Calculated properties

At the HSE12 level, a (0 1 0) slab of monoclinic Ta₂Se₃ (P2₁/m) (10.1 Å thick layer) shows an IP of 4.91 eV.
At the r²SCAN level, a (0 1 0) slab of orthorhombic In₃Ga₂As₃Sb₂ (Imm2) (8.7 Å thick layer) shows an IP of 4.66 eV.
According to PBEsol, the (010) surface of Ga2AlBAs4 (Cm) (9.6 Å film) has an IP of 5.01 eV.
According to LDA, an isolated sheet of monoclinic WMoS₂Te₂ (Pm) (layer number N = 1) (remark: doubtful) has an IP of 5.98 eV.